Computed values

gaseous Hdmae, name: 2-dimethylaminoethanol
functional: G0W0@ωB97X-D3(BJ)//ωB97X-D3(BJ)
binding energy of occupied level 7 (counted from the highest, with levels of like energy grouped): 14.3 eV
binding energy of occupied level 8 (counted from the highest, with levels of like energy grouped): 14.9 eV
binding energy of occupied level 9 (counted from the highest, with levels of like energy grouped): 15.5 eV
binding energy of occupied level 10 (counted from the highest, with levels of like energy grouped): 16.5 eV
binding energy of occupied level 11 (counted from the highest, with levels of like energy grouped): 16.6 eV
binding energy of occupied level 12 (counted from the highest, with levels of like energy grouped): 17.2 eV